Computed values

crystal	case	theory	remark	result
polar orthorhombic (Pca21) HfO2 with Y on 6.25% of the cation sites and compensating vacancies on 1.56% of the O sites	(111) film at +2% biaxial strain, one quasi-random Hf30Y2O63 cell	r2SCAN+rVV10	-	average QTAIM atomic charge of Y 2.24 e; average QTAIM atomic charge of Hf 2.73 e; average QTAIM atomic charge of O -1.37 e
antipolar Pbca-ZrO<sub>2</sub> with 6.25% of the host cations replaced by yttrium and 1.56% of the oxygen sites left vacant to compensate	clamped to the polar phase's (111) plane at -2% biaxial strain, in its own lowest orientation, one quasi-random Zr30Y2O63 cell	r2SCAN+rVV10	-	average QTAIM atomic charge of Y 2.23 e; average QTAIM atomic charge of Zr 2.68 e; average QTAIM atomic charge of O -1.35 e
tetragonal (P42/nmc) Hf<sub>0.5</sub>Zr<sub>0.5</sub>O<sub>2</sub>:Y with Y at a cation-site fraction of 12.5% and compensating V_O at an O-site fraction of 3.12%	stress-free, one quasi-random Hf14Zr14Y4O62 cell	r2SCAN+rVV10	-	average QTAIM atomic charge of Y 2.26 e; average QTAIM atomic charge of Hf 2.73 e; average QTAIM atomic charge of Zr 2.69 e; average QTAIM atomic charge of O -1.37 e
polar orthorhombic (Pca21) Hf<sub>0.5</sub>Zr<sub>0.5</sub>O<sub>2</sub> with Y on 6.25% of the cation sites and compensating vacancies on 1.56% of the O sites	clamped to the polar phase's (111) plane at -3% biaxial strain, in its own lowest orientation, one quasi-random Hf15Zr15Y2O63 cell	r2SCAN+rVV10	-	average QTAIM atomic charge of Y 2.23 e; average QTAIM atomic charge of Hf 2.72 e; average QTAIM atomic charge of Zr 2.68 e; average QTAIM atomic charge of O -1.36 e
yttrium and gallium co-doped monoclinic Hf<sub>0.5</sub>Zr<sub>0.5</sub>O<sub>2</sub> (P21/c) on 6.25% and 6.25% of cation sites respectively, with 3.12% of O sites vacant for charge compensation	stress-free, one quasi-random Hf14Zr14Y2Ga2O62 cell	r2SCAN+rVV10	-	average QTAIM atomic charge of Y 2.25 e; average QTAIM atomic charge of Hf 2.71 e; average QTAIM atomic charge of Zr 2.68 e; average QTAIM atomic charge of Ga 1.99 e; average QTAIM atomic charge of O -1.35 e
monoclinic (P21/c) HfO2 with Y on 3.12% of the cation sites and Ta on 3.12% of the cation sites	stress-free, one quasi-random Hf30YTaO64 cell	r2SCAN+rVV10	-	average QTAIM atomic charge of Y 2.24 e; average QTAIM atomic charge of Hf 2.72 e; average QTAIM atomic charge of Ta 3.04 e; average QTAIM atomic charge of O -1.36 e
tetragonal Hf<sub>0.5</sub>Zr<sub>0.5</sub>O<sub>2</sub> in P42/nmc with Y at 3.12% and Sc at 3.12% of the cation sites and O vacancies at 1.56% of the O sites for charge neutrality	stress-free, one quasi-random Hf15Zr15YScO63 cell	r2SCAN+rVV10	-	average QTAIM atomic charge of Y 2.26 e; average QTAIM atomic charge of Hf 2.74 e; average QTAIM atomic charge of Zr 2.70 e; average QTAIM atomic charge of Sc 2.12 e; average QTAIM atomic charge of O -1.36 e
tetragonal ZrO<sub>2</sub> in P42/nmc with Y at 6.25% and Ti at 3.12% of the cation sites and O vacancies at 1.56% of the O sites for charge neutrality	stress-free, one quasi-random Zr29Y2TiO63 cell	r2SCAN+rVV10	-	average QTAIM atomic charge of Y 2.27 e; average QTAIM atomic charge of Zr 2.69 e; average QTAIM atomic charge of Ti 2.32 e; average QTAIM atomic charge of O -1.35 e
monoclinic HfO<sub>2</sub> (P21/c) alloyed with Y and Ta at 6.25% and 6.25% of the metal sites, respectively	clamped to the polar phase's (001) plane at +2% biaxial strain, in its own lowest orientation, one quasi-random Hf28Y2Ta2O64 cell	r2SCAN+rVV10	-	average QTAIM atomic charge of Y 2.24 e; average QTAIM atomic charge of Hf 2.72 e; average QTAIM atomic charge of Ta 3.04 e; average QTAIM atomic charge of O -1.36 e
FE o-phase ZrO<sub>2</sub> (Pca2_1) containing clusters of adjacent substitutional Y atoms (12.5% of cations) and compensating O vacancies (3.12% of O sites)	stress-free, Zr28Y4O62 cell	r2SCAN+rVV10	the polar phase is strongly distorted	average QTAIM atomic charge of Y 2.24 e; average QTAIM atomic charge of Zr 2.68 e; average QTAIM atomic charge of O -1.36 e
tetragonal (P42/nmc) ZrO<sub>2</sub>:Y with Y at a cation-site fraction of 18.8% and compensating V_O at an O-site fraction of 4.69%	stress-free, one quasi-random Zr26Y6O61 cell	r2SCAN+rVV10	nearer to cubic than to tetragonal	average QTAIM atomic charge of Y 2.26 e; average QTAIM atomic charge of Zr 2.69 e; average QTAIM atomic charge of O -1.37 e
O-deficient, Y-doped monoclinic Hf<sub>0.5</sub>Zr<sub>0.5</sub>O<sub>2</sub> (P21/c), 12.5% of cation sites holding Y and 3.12% of O sites empty for charge neutrality	clamped to the polar phase's (001) plane at +2% biaxial strain, in its own lowest orientation, one quasi-random Hf14Zr14Y4O62 cell	r2SCAN+rVV10	-	average QTAIM atomic charge of Y 2.24 e; average QTAIM atomic charge of Hf 2.71 e; average QTAIM atomic charge of Zr 2.68 e; average QTAIM atomic charge of O -1.36 e
polar orthorhombic HfO<sub>2</sub> whose cation sites are 6.25% Y and 3.12% Si, with 1.56% of the O sites vacant to compensate	stress-free, one quasi-random Hf29Y2SiO63 cell	r2SCAN+rVV10	-	average QTAIM atomic charge of Y 2.25 e; average QTAIM atomic charge of Hf 2.73 e; average QTAIM atomic charge of Si 3.30 e; average QTAIM atomic charge of O -1.38 e
yttrium and cerium co-doped monoclinic Hf<sub>0.5</sub>Zr<sub>0.5</sub>O<sub>2</sub> (P21/c) on 12.5% and 6.25% of cation sites respectively, with 3.12% of O sites vacant for charge compensation	stress-free, one quasi-random Hf13Zr13Y4Ce2O62 cell	r2SCAN+rVV10	the monoclinic phase is strongly distorted	average QTAIM atomic charge of Y 2.25 e; average QTAIM atomic charge of Hf 2.71 e; average QTAIM atomic charge of Zr 2.68 e; average QTAIM atomic charge of Ce 2.40 e; average QTAIM atomic charge of O -1.35 e
non-polar orthorhombic (Pbcn) HfO2 with Y on 6.25% of the cation sites and F on 3.12% of the anion sites	stress-free, one quasi-random Hf30Y2O62F2 cell	r2SCAN+rVV10	-	average QTAIM atomic charge of Y 2.28 e; average QTAIM atomic charge of Hf 2.74 e; average QTAIM atomic charge of O -1.37 e; average QTAIM atomic charge of F -0.82 e
polar orthorhombic (Pca21) ZrO2 with Y on 12.5% of the cation sites and compensating vacancies on 3.12% of the O sites	stress-free, one quasi-random Zr28Y4O62 cell	r2SCAN+rVV10	a more distorted form of the stress-free polar phase is lower	average QTAIM atomic charge of Y 2.26 e; average QTAIM atomic charge of Zr 2.68 e; average QTAIM atomic charge of O -1.35 e
antipolar Pbca-HfO<sub>2</sub> with 12.5% of the host cations replaced by yttrium and 12.5% by tantalum	stress-free, one quasi-random Hf24Y4Ta4O64 cell	r2SCAN+rVV10	-	average QTAIM atomic charge of Y 2.24 e; average QTAIM atomic charge of Hf 2.73 e; average QTAIM atomic charge of Ta 3.04 e; average QTAIM atomic charge of O -1.35 e
polar orthorhombic (Pca21) HfO<sub>2</sub> with Y on 18.8% of the cation sites and compensating vacancies on 4.69% of the O sites	stress-free, one quasi-random Hf26Y6O61 cell	r2SCAN+rVV10	the polar phase is strongly distorted	average QTAIM atomic charge of Y 2.25 e; average QTAIM atomic charge of Hf 2.72 e; average QTAIM atomic charge of O -1.38 e
antipolar Pbca-HfO<sub>2</sub> with 6.25% of the host cations replaced by yttrium and 1.56% of the oxygen sites left vacant to compensate	stress-free, one quasi-random Hf30Y2O63 cell	r2SCAN+rVV10	-	average QTAIM atomic charge of Y 2.25 e; average QTAIM atomic charge of Hf 2.73 e; average QTAIM atomic charge of O -1.37 e
HfO<sub>2</sub>:Y,Ce (antipolar Pbca, Y = 6.25% of cations, Ce = 3.12% of cations, compensating V_O = 1.56% of O sites)	stress-free, one quasi-random Hf29Y2CeO63 cell	r2SCAN+rVV10	-	average QTAIM atomic charge of Y 2.25 e; average QTAIM atomic charge of Hf 2.73 e; average QTAIM atomic charge of Ce 2.37 e; average QTAIM atomic charge of O -1.36 e
non-polar orthorhombic (Pbcn) HfO2 with Y on 12.5% of the cation sites and Nb on 12.5% of the cation sites	stress-free, one quasi-random Hf24Y4Nb4O64 cell	r2SCAN+rVV10	-	average QTAIM atomic charge of Y 2.26 e; average QTAIM atomic charge of Hf 2.73 e; average QTAIM atomic charge of Nb 2.90 e; average QTAIM atomic charge of O -1.35 e
polar Pca2₁ phase of ZrO<sub>2</sub> with 6.25 cat.% Y and 6.25 cat.% Nb	clamped to the polar phase's (001) plane at 0% biaxial strain, in its own lowest orientation, one quasi-random Zr28Y2Nb2O64 cell	r2SCAN+rVV10	-	average QTAIM atomic charge of Y 2.25 e; average QTAIM atomic charge of Zr 2.69 e; average QTAIM atomic charge of Nb 2.88 e; average QTAIM atomic charge of O -1.34 e
polar Pca2₁ phase of ZrO<sub>2</sub> with 6.25 cat.% Y and 6.25 cat.% Ta	(001) film at 0% biaxial strain, one quasi-random Zr28Y2Ta2O64 cell	r2SCAN+rVV10	-	average QTAIM atomic charge of Y 2.25 e; average QTAIM atomic charge of Zr 2.69 e; average QTAIM atomic charge of Ta 3.04 e; average QTAIM atomic charge of O -1.34 e
non-centrosymmetric orthorhombic HfO<sub>2</sub> (Pca2_1) with a cation-site Y fraction of 12.5%, a compensating O-site vacancy fraction of 3.12% and the dopants filling neighbouring cation sheets one at a time perpendicular to the a direction	stress-free, Hf28Y4O62 cell	r2SCAN+rVV10	-	average QTAIM atomic charge of Y 2.24 e; average QTAIM atomic charge of Hf 2.72 e; average QTAIM atomic charge of O -1.37 e
yttrium and scandium co-doped monoclinic ZrO<sub>2</sub> (P21/c) on 3.12% and 3.12% of cation sites respectively, with 1.56% of O sites vacant for charge compensation	stress-free, one quasi-random Zr30YScO63 cell	r2SCAN+rVV10	-	average QTAIM atomic charge of Y 2.24 e; average QTAIM atomic charge of Zr 2.68 e; average QTAIM atomic charge of Sc 2.09 e; average QTAIM atomic charge of O -1.34 e
monoclinic (P21/c) HfO2 with Y on 12.5% of the cation sites and F on 6.25% of the anion sites	stress-free, one quasi-random Hf28Y4O60F4 cell	r2SCAN+rVV10	-	average QTAIM atomic charge of Y 2.25 e; average QTAIM atomic charge of Hf 2.72 e; average QTAIM atomic charge of O -1.37 e; average QTAIM atomic charge of F -0.81 e
monoclinic ZrO<sub>2</sub> (P21/c) alloyed with Y and V at 3.12% and 3.12% of the metal sites, respectively	stress-free, one quasi-random Zr30YVO64 cell	r2SCAN+rVV10	-	average QTAIM atomic charge of Y 2.24 e; average QTAIM atomic charge of Zr 2.68 e; average QTAIM atomic charge of V 2.36 e; average QTAIM atomic charge of O -1.33 e
yttrium- and tantalum-codoped Hf<sub>0.5</sub>Zr<sub>0.5</sub>O<sub>2</sub>, space group Pbcn (No. 60), cation-site fractions 12.5% Y and 12.5% Ta	stress-free, one quasi-random Hf12Zr12Y4Ta4O64 cell	r2SCAN+rVV10	-	average QTAIM atomic charge of Y 2.26 e; average QTAIM atomic charge of Hf 2.73 e; average QTAIM atomic charge of Zr 2.70 e; average QTAIM atomic charge of Ta 3.04 e; average QTAIM atomic charge of O -1.35 e
tetragonal (P42/nmc) ZrO2 with Y on 12.5% of the cation sites and Mo on 6.25% of the cation sites	stress-free, one quasi-random Zr26Y4Mo2O64 cell	r2SCAN+rVV10	the tetragonal cell is distorted, and is tetragonal only on average	average QTAIM atomic charge of Y 2.26 e; average QTAIM atomic charge of Zr 2.70 e; average QTAIM atomic charge of Mo 2.83 e; average QTAIM atomic charge of O -1.33 e
monoclinic P21/c HfO<sub>2</sub> with 6.25% Y substitution on the cation sublattice and, on the O sublattice, 1.56% charge-compensating plus 1.56% uncompensated vacancies	stress-free, one quasi-random Hf30Y2O62 cell	r2SCAN+rVV10	-	average QTAIM atomic charge of Y 2.22 e; average QTAIM atomic charge of Hf 2.68 e; average QTAIM atomic charge of O -1.37 e
yttrium and silicon co-doped monoclinic ZrO<sub>2</sub> (P21/c) on 12.5% and 6.25% of cation sites respectively, with 3.12% of O sites vacant for charge compensation	stress-free, one quasi-random Zr26Y4Si2O62 cell	r2SCAN+rVV10	the monoclinic phase is strongly distorted	average QTAIM atomic charge of Y 2.25 e; average QTAIM atomic charge of Zr 2.67 e; average QTAIM atomic charge of Si 3.30 e; average QTAIM atomic charge of O -1.37 e
HfO<sub>2</sub> in the centrosymmetric orthorhombic Pbcn structure with yttrium and gadolinium substituting for 3.12% and 3.12% of the cations, respectively, and charge-balancing vacancies at 1.56% of the oxygen positions	stress-free, one quasi-random Hf30YGdO63 cell	r2SCAN+rVV10	-	average QTAIM atomic charge of Y 2.27 e; average QTAIM atomic charge of Hf 2.73 e; average QTAIM atomic charge of Gd 2.20 e; average QTAIM atomic charge of O -1.37 e